| Compound | Space group | System | Theory | Remark | Result |
|---|---|---|---|---|---|
| reaction SiCl4* → SiCl3* + Cl* on Ni-terminated δ-Ni2Si(100) (axes b < a < c) precovered with 7.6 O per nm² | - | A = 1.05 nm² | rev-vdW-DF2 | this method missed its lab check on clean surfaces' barriers; the layer has a lower arrangement that the search missed; the surface itself rearranges; counts from the reactant's rearranged layer; may include a further rebuilding of the surface; the clean surface's value is doubtful; it binds differently on the clean surface | transition-state energy relative to that on the clean surface, both referenced to the gas phase 0.51 eV |
| Si(100)-(2×1), with one H on each dimer atom | - | etch step I(g) → I (on its neighbour Si), with the surface's Si-Si (the named bond) parted, and Si-H formed (the first reaction of I• near the Si-Si dimer bond of (*Si)2(*SiH)SiI), 1.18 nm² cell | r2SCAN+rVV10 | without the halogen atom's spin-orbit coupling | ΔZPE of reaction (separated reactants → product) -0.07 eV |
| isolated tungsten adatom on the (111) surface of aluminum subjected to 3% tensile biaxial strain | - | - | r2SCAN+rVV10 | functionals disagree on its spin | energy change when the adatom swaps with a surface atom -2.535 eV |
| zinc-blende GaAs | F-43m | Be–Si complex (Be_Ga–Si_Ga), charge 0, atom: As with 1 Be at 2.34 Å, 1 Si at 2.39 Å and 2 Ga at 2.48 Å, 2.3 Å from the defect | PBEsol ΔSCF on r2SCAN geometries | such values missed their lab check; one k-point can split like atoms by about 0.3 eV | As 3d core-level shift (CLS) referenced to the ideal bulk crystal 0.15 eV |
| baddeleyite-type HfO2 | - | S–Sn complex (S_O–Sn_Hf), +2 charge state, on the oxygen site with 3 hafnium neighbors between 2.04 and 2.14 Å | r²SCAN | such values missed their lab check | initial-state O 1s core-level binding energy shift relative to the pristine crystal for an atom 2.1 Å from the defect center 0.84 eV; initial-state O 1s core-level binding energy shift relative to the pristine crystal for an atom 2.2 Å from the defect center 0.84 eV; initial-state O 1s core-level binding energy shift relative to the pristine crystal for an atom 2.3 Å from the defect center 0.60 eV; initial-state O 1s core-level binding energy shift relative to the pristine crystal for an atom 2.7 Å from the defect center 0.63 eV; initial-state O 1s core-level binding energy shift relative to the pristine crystal for an atom 2.8 Å from the defect center 0.35 eV; initial-state O 1s core-level binding energy shift relative to the pristine crystal for an atom 3.0 Å from the defect center 2.71 eV |
| amorphous SiO2 with free OH at a surface density of 1.4 groups/nm² | - | one impact of a neutral 50 eV Ar atom, incident at 55° from the normal, on a line that passes 1.36 Å from O 3.6 Å below the top and 1.60 Å from O 4.2 Å below the top, slab at 0 K | r2SCAN molecular dynamics | one trajectory, not a mean; a learned potential made the glass | max. Ar depth relative to the highest host atom (positive below, negative above) 3.45 Å; r_min(projectile–H) over the trajectory 2.96 Å; r_min(projectile–O) over the trajectory 1.45 Å; r_min(projectile–Si) over the trajectory 1.69 Å |
| 4H-SiC | P63mc | Mg on Si's site next to P on C's site, 4H polytype, charge +2, spin 3/2, on the quasi-cubic site of C and the quasi-cubic site of Si, about C3v symmetry, nucleus: Mg with 4 C at 2.09 to 2.36 Å and 1 P at 2.39 Å, part of the defect, 2.09 Å from the atom with the most spin | PBEsol on HSE06 geometries | - | CQ(²⁵Mg) 6.12 MHz; Voronoi spin population of the atom 0.110 electrons |
| zincite (ZnO) | - | Zn-site Ru (Ru_Zn), net magnetization 5 μB (q = +1), 4 μB (q = 0) | DD-r2SCAN + one-dimensional multiphonon theory with HSE06 coupling | other routes probably dominate; depends on where the coupling is taken; such values missed their lab check badly, and real capture can be far faster | direct MPE electron capture cross section at 300 K (initial charge +1) 8.3e-16 cm² |